Formula, Space group, Case, Method, Remark, Result
BaSr2MgSi2O8, "P-3m1, trigonal", -, HSE06+BSE, -, Eb (lowest direct exciton) 0.790 eV; lowest optically allowed excitonic transition energy 6.021 eV; refractive index at λ = 589 nm from the Bethe–Salpeter equation 1.830
LaMnCoP2, "I-4m2, tetragonal", on the lattice of SrMnCoP2, r²SCAN, -, mean density of states in a window of roughly ±0.2 eV centred on EF 0.749 states/eV per atom
Sr2CuGe, "Amm2, orthorhombic", -, PET-OMAD-S (machine-learned potential), -, G_VRH 19.02 GPa; isotropic Young's modulus in the Voigt–Reuss–Hill (VRH) scheme 48.62 GPa; νH 0.278; longitudinal acoustic velocity (polycrystalline average) 3.639 km/s; transverse acoustic velocity vT in polycrystalline form 2.017 km/s; Debye temperature from elastic constants 221.2 K
InSn, "P4/mmm, tetragonal", -, TPSS, -, mean density of states in a window of roughly ±0.2 eV centred on EF 0.511 states/eV per atom; average Fermi velocity 11.44 10⁵ m/s
HfMo5Ga2, "P-4m2, tetragonal", -, GGA-PBEsol, -, elastic modulus C33 377.0 GPa; elastic modulus C44 85.47 GPa; νH 0.291; longitudinal acoustic velocity (polycrystalline average) 5.803 km/s; transverse acoustic velocity vT in polycrystalline form 3.149 km/s; Debye temperature from elastic constants 420.0 K
ScTlGeI6, "P312, trigonal", -, PET-MAD-S 1.6 (machine-learned potential), -, formation enthalpy -1.05 eV per atom
YZn2Ge, "P4/mmm, tetragonal", -, GGA-PBEsol, -, formation enthalpy -0.45 eV per atom
IrPdCuAl, "F-43m, cubic", -, LDA, -, mean density of states in a window of roughly ±0.2 eV centred on EF 0.368 states/eV per atom; average Fermi velocity 5.546 10⁵ m/s
Rb2Li2CaZnSe4, "C222, orthorhombic", -, MACE-MPA-0+D3(BJ) (machine-learned potential), -, G_VRH 12.54 GPa; isotropic Young's modulus in the Voigt–Reuss–Hill (VRH) scheme 31.81 GPa; νH 0.269; longitudinal acoustic velocity (polycrystalline average) 3.238 km/s; transverse acoustic velocity vT in polycrystalline form 1.821 km/s; Debye temperature from elastic constants 202.0 K
Ti2AlO, "P63/mmc, hexagonal", -, HSE, -, computed bandgap energy 0.00 eV
CuAgGaAlO4, I-4, -, HSE12, doubtful: the cell and its end members may not have kept one structure, mixing enthalpy with respect to I-4 Ag2GaAlO4 and I-4 Cu2GaAlO4 20.44 meV/atom
TiSnPtTe6, "P3m1, trigonal", -, mBEEF, doubtful: it includes the strain energy of another functional's geometry, formation enthalpy -0.42 eV per atom
BiCuO2, "P63/mmc, hexagonal", -, r²SCAN, -, effective mass of electrons 0.42 mₑ
Cs2PbZn2Se3S, "Cm, monoclinic", -, HSE, -, density ρ 5.263 g/cm3; ⟨dNN⟩ 2.766 Å; length of lattice vector b 4.232 Å; lattice parameter c 8.469 Å; β angle of the conventional unit cell 110.0 degrees; mean Pb-site bond distance (CN = 10) 3.296 Å
PdSeO3, "P21/m, monoclinic", -1.6% biaxial strain in the (001) plane, r²SCAN+rVV10, -, computed minimum direct band gap 1.574 eV
YPd2Ga, "Fm-3m, cubic", -, PET-OMAD-S (machine-learned potential), -, elastic modulus C11 137.7 GPa; elastic modulus C12 107.1 GPa; elastic modulus C44 -21.74 GPa